DFT results

| Formula | Space group | Theory | Remark | Result |
|---|---|---|---|---|
| AlInPAs | P3m1 | PET-OMat-S+D3(BJ) (machine-learned potential) | - | C44 27.06 GPa; polycrystalline Poisson's ratio ν (Hill average) 0.296; isotropic aggregate VP 5.073 km/s; polycrystalline transverse sound velocity 2.733 km/s; elastic Debye temperature θD 314.5 K |
| Ga₃In₃PAs₅ | P3m1 | GGA-PBE | doubtful | C44 25.58 GPa; polycrystalline Poisson's ratio ν (Hill average) 0.286; estimated Vickers hardness (empirical correlation) 4.121 GPa |
| Ni₂Pd | P3̄m1 | PET-OMat-S (machine-learned potential) | - | C44 70.96 GPa; polycrystalline Poisson's ratio ν (Hill average) 0.319; isotropic aggregate VP 5.400 km/s; polycrystalline transverse sound velocity 2.783 km/s; elastic Debye temperature θD 399.8 K |
| PbMgSSe | R3m | SevenNet-0 (machine-learned potential) | - | C44 29.24 GPa |
| MoCrCN | P6̄m2 | PET-OMat-S (machine-learned potential) | - | C44 229.8 GPa; polycrystalline Poisson's ratio ν (Hill average) 0.243; isotropic aggregate VP 8.957 km/s; polycrystalline transverse sound velocity 5.216 km/s; elastic Debye temperature θD 821.5 K |
| ordered Pt₂Si₀.₂₅Ge₀.₇₅ | I4/mmm | PET-OMat-S (machine-learned potential) | - | C44 51.06 GPa; highest phonon frequency at q = 0 for the cell used in the calculation 345.1 cm⁻¹; formation energy referenced to the I4/mmm phases of Pt₂Si and Pt₂Ge 2.958 meV per atom |
| CdHg4Te5 | R3m | Stillinger-Weber (force field) | - | C44 13.89 GPa |
| AlCuLi₂As₂ | R3m | PET-MAD-S 1.6 (machine-learned potential) | - | C44 15.68 GPa |
| NbTaLiNaO₆ | R3 | MACE-MPA-0 (machine-learned potential) | - | C44 47.71 GPa; highest phonon frequency at q = 0 for the cell used in the calculation 895.9 cm⁻¹; formation energy referenced to the R3 phases of Li₂TaNbO₆ and Na₂TaNbO₆ 14.98 meV per atom; polycrystalline Poisson's ratio ν (Hill average) 0.244; isotropic aggregate VP 5.437 km/s; polycrystalline transverse sound velocity 3.165 km/s |
| ordered SnS₁.₅Te₀.₅ | R3̄m | GGA-PBEsol | - | C44 21.17 GPa; polycrystalline Poisson's ratio ν (Hill average) 0.277; isotropic aggregate VP 3.567 km/s; polycrystalline transverse sound velocity 1.982 km/s; elastic Debye temperature θD 223.3 K |
| Al₂BiScO₆ | R3 | MACE-MPA-0 (machine-learned potential) | - | C44 77.73 GPa; polycrystalline Poisson's ratio ν (Hill average) 0.257; isotropic aggregate VP 6.511 km/s; polycrystalline transverse sound velocity 3.723 km/s; elastic Debye temperature θD 557.1 K |
| GaInAl₂O₆ | R3 | SevenNet-l3i5 (machine-learned potential) | - | C44 87.28 GPa; highest phonon frequency at q = 0 for the cell used in the calculation 681.1 cm⁻¹; formation energy referenced to the R3 phases of In₃GaO₆ and Al₃GaO₆ 37.70 meV per atom; polycrystalline Poisson's ratio ν (Hill average) 0.282; isotropic aggregate VP 7.644 km/s; polycrystalline transverse sound velocity 4.214 km/s |
| AlB₅P₅N | P31m | PET-MAD-S 1.6 (machine-learned potential) | - | C44 115.3 GPa; highest phonon frequency at q = 0 for the cell used in the calculation 849.6 cm⁻¹; formation energy referenced to the P31m phases of Al₆P₅N and B₆P₅N 131.6 meV per atom; polycrystalline Poisson's ratio ν (Hill average) 0.180; estimated Vickers hardness (empirical correlation) 20.12 GPa; isotropic aggregate VP 10.79 km/s |
| PdFeV₂ | P4/mmm | PET-OMat-S (machine-learned potential) | - | C44 78.30 GPa; polycrystalline Poisson's ratio ν (Hill average) 0.353; isotropic aggregate VP 5.763 km/s; polycrystalline transverse sound velocity 2.744 km/s; elastic Debye temperature θD 390.8 K |
| BiSbSeTe₂ | R3m | SevenNet-l3i5+D3(BJ) (machine-learned potential) | - | C44 22.79 GPa; polycrystalline Poisson's ratio ν (Hill average) 0.302 |
| K₃CsI₂Br₂ | I4/mmm | vdW-DF | - | C44 4.60 GPa; highest phonon frequency at q = 0 for the cell used in the calculation 132.2 cm⁻¹; polycrystalline Poisson's ratio ν (Hill average) 0.294; isotropic aggregate VP 2.956 km/s; polycrystalline transverse sound velocity 1.596 km/s; elastic Debye temperature θD 148.5 K |
| Ga2CO | R3m | MACE-MPA-0 (machine-learned potential) | - | C44 51.68 GPa |
| GaScO₃ | R32 | MACE-MPA-0 (machine-learned potential) | - | C44 68.36 GPa; highest phonon frequency at q = 0 for the cell used in the calculation 628.0 cm⁻¹; polycrystalline Poisson's ratio ν (Hill average) 0.311; isotropic aggregate VP 7.536 km/s; polycrystalline transverse sound velocity 3.943 km/s; elastic Debye temperature θD 590.6 K |
| Cu₂NiCo₂ | P3m1 | PET-OMat-S (machine-learned potential) | - | C44 52.91 GPa |
| chalcopyrite MgSiAs₂ | - | PET-OMat-S (machine-learned potential) | - | C44 41.77 GPa; polycrystalline Poisson's ratio ν (Hill average) 0.284; isotropic aggregate VP 5.258 km/s; polycrystalline transverse sound velocity 2.887 km/s; elastic Debye temperature θD 331.7 K |
| ZnCdMg₂O₄ | P3m1 | MACE-MPA-0 (machine-learned potential) | - | C44 28.87 GPa |
| TaMoN2 | P-3m1 | SevenNet-l3i5 (machine-learned potential) | - | C44 57.14 GPa |
| InGaAlAs3 | P3m1 | MACE-MPA-0+D3(BJ) (machine-learned potential) | - | C44 23.09 GPa |
| SnCdSrH₂ | P3m1 | r²SCAN | doubtful | C44 26.38 GPa; polycrystalline Poisson's ratio ν (Hill average) 0.239; isotropic aggregate VP 3.603 km/s; polycrystalline transverse sound velocity 2.110 km/s; elastic Debye temperature θD 259.4 K |